First-principles data

## Al(CH3)3* dissociation into Al(CH3)2* and CH3* on Cl-precovered Mo(110) (5.3 Cl/nm²), 1.12 nm² cell
harmonic transition-state theory on optB88-vdW//rev-vdW-DF2 results
remark: the same calculation in rev-vdW-DF2 missed its lab check on clean surfaces' barriers; the layer rearranges into a higher form than its reference, and a lower one may exist; may be too fast, as any rise to the separated fragments isn't counted
log10 of the reaction probability per collision from the gas (300 °C, if the layer doesn't block it): 0.0

## sphalerite (ZnS), bromine substitutional on sulfur, with the pure elements as reservoirs
rev-vdW-DF2 with HSE06 band edges results
remark: not checked against measurements
formation energy with Fermi level in mid gap: 0.74 eV
most stable charge with Fermi level in mid gap: 1 e

## (001) surface of monoclinic WO3, bare at first, after ligand exchange of 2.8 O per nm² at a ratio of 2 Br per O, reaction O(surface) + Br2(g) → 2 Br(surface) + 1/2 O2(g), 1.08 nm² cell
rev-vdW-DF2//r2SCAN+rVV10 results
remark: not checked against measurements
mean reaction energy (from zero up to this coverage): 0.90 eV

## SrTiO3 in non-crystalline form, reaction Sr-O + NH3 → Sr-NH2 + H-O of one molecule with one Sr-O bond, at one 2.61 Å bond picked for a low product, with the attacked Sr bonded to 8 O, and the leaving O to 1 Ti and 3 Sr at angles of 87°, 104° and 159° to the bond
PBE0-D3(BJ) on r2SCAN+rVV10 geometries results
remark: not checked against measurements; a learned potential made the glass; other bonds change too; the search is unsure in glasses with a metal
energy of the molecule beside the bond before it reacts (relative to the free gas and the empty glass): 0.05 eV

## cubic diamond (C), boron-boron pair (B(C)–B(C)), charge -1, spin 1/2, about D3d symmetry, nucleus: C with 4 C at 1.53 to 1.55 Å, 2.54 Å from the atom with the most spin, mean of 12 alike
DFT-HSE06 results
isotropic ¹³C hyperfine coupling a: -0.07 MHz
axial ¹³C hyperfine coupling b (A∥ = a + 2b): 0.60 MHz
net spin on the atom (in its Voronoi cell): 0.002 electrons
net p spin on the atom (in its PAW sphere): 0.002 electrons

## adsorbed CH3 on tetragonal MoSi2(112) (Si termination, 16.9 F/nm² preadsorbed), 1.24 nm² cell
r2SCAN+rVV10//rev-vdW-DF2 results
remark: the same calculation in rev-vdW-DF2 missed its lab check on clean surfaces; the surface itself rearranges; the layer rearranges into a higher form than its reference, and a lower one may exist; the layer has a lower arrangement that the search missed; may include a further rebuilding of the surface
adsorption energy (negative if bound): -1.84 eV
change in adsorption energy from the clean surface (positive if weaker): 0.96 eV

## β-Si3N4, germanium-phosphorus pair (Ge(Si)–P(Si)), net spin 1 μB at charge -2 and 0 μB at charge -3
HISS results
remark: it has rearranged away from the named sites; one charge is never the lowest (negative U); the pair isn't bound at some charges; such values missed their lab check
emission width at 0 K (hole capture at charge -3): 0.67 eV

## bare (100)-oriented copper surface, ordered monolayer of the carboxylic acid C8H8O2 (R-COOH → RCOO* + ½ H2, R = benzyl), 4.51 molecules per nm², 2 per cell
rev-vdW-DF2 results
remark: not checked against measurements
reaction energy per molecule (from the uncoated surface and the gas, negative if favourable): -1.32 eV
reaction energy per area (from the uncoated surface and the gas, negative if favourable): -6.0 eV/nm²
work function of the uncoated surface: 4.81 eV

## As2Se3 in non-crystalline form, reaction Se-Se + HCl → Se-Cl + H-Se of one molecule with one Se-Se bond, at one 2.36 Å bond picked for a low transition state, with the attacked Se bonded to 1 Se and 1 As, and the leaving Se to 1 Se and 1 As at an angle of 99° to the bond
rev-vdW-DF2 on r2SCAN+rVV10 geometries results
remark: barely checked against measurements; a learned potential made the glass; other bonds change too; probably about 0.2 eV too low, to judge by coupled cluster on molecules; the highest of 2 saddles; a higher saddle may lie on the way
transition-state energy (relative to the free gas and the empty glass): 0.64 eV
activation barrier (from the molecule's lowest state beside the bond): 0.46 eV

## fourth intermediate in the aqueous cleavage of the Si-N bond of Si(NH2)F2-N(SiH3)2 (a cluster model of silicon nitride) by H3PO4 with H3O⁺, 3 further explicit waters, etchant at 1 mol/L, its parts already together, associative path; at this point: adduct
B3LYP-D4/C-PCM results
Si-N distance (bond to the leaving group): 1.956 Å

## the reaction Cu(P(CH3)3)(Cp)* → Cu(cyclo[CCHCHCHCH])(P(CH3)3)* + H* on Al-terminated θ-CuAl2(001) precovered with 6.0 C2H5 per nm², 1.83 nm² cell
RPBE//rev-vdW-DF2 results
remark: the barrier may be too high, as the path starts above the reactants' lowest state; the surface itself rearranges; the layer rearranges into a higher form than its reference, and a lower one may exist; the search may have missed a lower arrangement of the layer; it binds differently on the clean surface
energy of the transition state less that on the clean surface, both relative to the gas: 3.79 eV

## the aqueous cleavage of the Si-Si bond of Si(OH)3-SiH2BH3⁻ (a cluster model of boron-doped silicon) by OH⁻, 3 further explicit waters, etchant at 1 mol/L, associative path
ωB97M-V/SMD//B3LYP-D4 results
remark: this method missed its lab check; the change with temperature is unreliable; continuum solvation is poor at so high a charge
Gibbs energy barrier at 80 °C (largest rise from the reactants or any minimum reached first): 89.3 kJ/mol
log10 of the Eyring rate per bond in s⁻¹ (80 °C, 1 mol/L of etchant): -0.3

## reaction Ti(N(CH3)2)3(Cp)* + H* → Ti(N(CH3)2)2(Cp)* + HN(CH3)2* on N/Ti-terminated TiN(100)
r2SCAN+rVV10//rev-vdW-DF2 results
remark: this method puts whole depositions too far uphill
reaction energy (each species adsorbed separately): -1.71 eV

## amorphous In-Ga oxide (In:Ga = 3:1), O atom (bonded to 4 In at 2.08 to 2.52 Å), defect-free, quenched sample 7
HSE06 on r2SCAN geometries results
remark: such values missed their lab check; a learned potential made the glass
quadrupole coupling C_Q of ¹⁷O: 3.55 MHz

## o-HfO2 (space group Pca2_1, #29), tantalum substitutional on hafnium, charge 0, spin 1/2, about C1 symmetry, nucleus: Hf with 7 O at 2.04 to 2.26 Å, 3.38 Å from the atom with the most spin
r2SCAN on HSE06 geometries results
remark: the electron may be partly the host's own
net spin on the atom (in its Voronoi cell): 0.008 electrons

## (110) facet of MgF2, reaction Mg(Me2amd)* + F* + H(Me2amd)(g) → Mg(Me2amd)2* + HF(g) (Me2amd = N,N'-dimethylacetamidinate) at a top Mg atom (originally bonded to 5 F), 1.58 nm² cell
HSE06-D3(BJ)//r2SCAN+rVV10 results
remark: not checked against measurements; a state may be metastable; crowded by its periodic images
reaction energy of the ligand's uptake: 1.81 eV

## amorphous In-Ga-Zn oxide (In:Ga:Zn = 3:1:1), Zn atom (with a share of the trapped electrons; neighbours O at 1.98, 2.02 and 2.06 Å; nearest metal In at 2.55 Å; 1.66 Å from the defect) at an O vacancy holding one H (charge -1; as H on metal; the missing O was bonded to 2 In and 2 Zn; nearest metals Zn at 1.7 Å, In at 1.9 Å, Zn at 2.2 Å, In at 2.4 Å and Zn at 3.3 Å)
r2SCAN ΔSCF results
remark: not checked against measurements; a learned potential made the glass; it may ionize in a larger cell; metals trap two of the electrons, and in HSE06 such forms are almost never as stable as charge +1; without the cell's charged background, about 0.2 eV higher per unit of positive charge
core-level Zn 2p binding-energy shift (relative to its element's mean in the defect-free film): -0.09 eV

## amorphous phase of In-Ga-Zn-O with 3:1:2 cation stoichiometry, O atom (bonded to 4 In; 2.52 Å from the defect) at an O vacancy holding one H (charge -1; as H on metal; the missing O was bonded to 3 In and 1 Ga; nearest metals In at 2.0 Å, Ga at 2.1 Å, In at 2.2 Å, In at 2.2 Å and Zn at 3.3 Å)
DFT-r2SCAN results
remark: such values missed their lab check; a learned potential made the glass; it may ionize in a larger cell; metals trap two of the electrons, and in HSE06 such forms are almost never as stable as charge +1
quadrupole coupling C_Q of ¹⁷O: 4.57 MHz
field-gradient asymmetry η: 0.29

## monoclinic ZrO2, fluorine-gallium pair (F(O)–Ga(Zr)), charge -1, spin 1/2, on the O site with 3 Zr at a mean 2.09 Å, about C1 symmetry, nucleus: Zr with 7 O at 2.03 to 2.30 Å, 3.44 Å from the atom with the most spin
r2SCAN on HSE06 geometries results
remark: this charge is never the stable one; the isotropic part is numerically unsure by about 3 MHz; the isotropic part lacks core polarization; in a test radical the isotropic part was over 25% off the all-electron value
isotropic ⁹¹Zr hyperfine coupling a: 5.10 MHz

## Al(Me-amd)Cl2 adsorbed on Al/Cu-terminated η2-CuAl(001) (axes b < c < a), Me-amd: N,N'-dimethylacetamidinate
detailed balance with unit sticking on r2SCAN+rVV10//rev-vdW-DF2 results
remark: the same calculation in rev-vdW-DF2 missed its lab check on binding energies
log10 of the desorption rate constant in s⁻¹ (200 °C): -2.5
log10 of the desorption rate constant in s⁻¹ (300 °C): 1.4
log10 of the desorption rate constant in s⁻¹ (400 °C): 4.1

## intermediate in the gas-phase exchange of ligands between RhCl(CO)2 and BBr3 to give RhBr(CO)2 and BBr2Cl, singlet, with both the old and the new bonds
ωB97X-D3(BJ) results
entropy at 298 K and 1 bar relative to the separated reactants: -173.6 J/(mol K)
total Hirshfeld charge on the first reactant's atoms: 0.21 e

## Si(100)-(2×1), with one H on each dimer atom, reaction Si-H* + Cu(hfac)(vtms) → Si-Cu(vtms)* + Hhfac (ligand exchange on a hydrogen-ended surface; vtms = vinyltrimethylsilane), 1.18 nm² cell
HSE06-D3(BJ)//r2SCAN+rVV10 results
remark: not checked against measurements
overall barrier (largest rise from any state to a later one, desorption included): 1.31 eV

## zero-bias junction of FE Hf0.5Zr0.5O2(001) (Pca2_1) with Nb-terminated NbN(111) on both sides, 8 cation planes thick, ordered alloy, rock-salt NbN strained to fit the film, abrupt single-domain model, polarization counted from cubic fluorite, polarized from bottom to top, with one O moved from the film's outermost layer into the electrode at the bottom interface, one per 79 Å², neutral cell
PBEsol with a finer k-mesh on r2SCAN+rVV10 geometries results
remark: the same calculation in r2SCAN+rVV10 missed its lab check; an electrode reconstructed; the defect may be spread over several sites
energy to move that O into the electrode: 0.55 eV

## amorphous oxide of Ga and Zn in the atomic ratio 1:2, O atom (bonded to 2 Ga and 1 Zn at 1.84 to 1.93 Å), defect-free, quenched sample 6
DFT-r2SCAN results
remark: such values missed their lab check; a learned potential made the glass
quadrupole coupling C_Q of ¹⁷O: 5.78 MHz
field-gradient asymmetry η: 0.57